Simulation summary

compound & space group & theory & net moment [μB per atom] \\
\hline
PdGeSe & P2$_1$3 & r²SCAN+rVV10 & 0.00 \\